formula & space group & functional & result \\
\hline
ZnZrN$_2$ & P6$_3$/mmc, #194 & PET-OMAD, quasi-harmonic to first order (on a structure that the potential relaxed and DFT didn't) & mean linear thermal expansion at 300 K by a learned potential 3.4 10⁻⁶/K; mean linear thermal expansion from 300 to 1000 K by a learned potential 4.5 10⁻⁶/K; mean Grüneisen parameter at 300 K by a learned potential 0.71; thermal expansion along a at 300 K by a learned potential 0.6 10⁻⁶/K; thermal expansion along b at 300 K by a learned potential 0.6 10⁻⁶/K; thermal expansion along c at 300 K by a learned potential 8.8 10⁻⁶/K \\
NiZn & I4$_1$/amd, #141 & r²SCAN & phonon-limited resistivity at 300 K along the best direction in r2SCAN 5.89 μΩ cm; ratio of the highest to the lowest resistivity by direction in r2SCAN 1.04; phonon-limited resistivity at 77 K by Ziman's formula in r2SCAN 0.94 μΩ cm; rise of the phonon-limited resistivity with temperature at 300 K in r2SCAN 0.36 % per K; Drude lifetime of the electrons at 300 K 20.7 fs; plasma energy in r2SCAN 6.24 eV \\
LiCaSb & P6$_3$mc, #186 & GGA-PBEsol & net moment 0.0 μB/atom \\
Hf$_4$N$_5$ & C2/m, #12 & r²SCAN & net moment 0.0 μB/atom \\